With r2SCAN+rVV10, we obtain for BiPdScSe3 (space group P21/m, monoclinic) an in-plane conduction-band effective mass of 1.1 m_0, an electron DOS effective mass of 0.74 m_0, a 300 K effective density of conduction-band states NC of 1.6e+19 per cm³, a gap to the next-higher conduction band of 1.02 eV, a hole effective mass mp* of 0.73 m_0 and an in-plane hole mass of 0.56 m_0.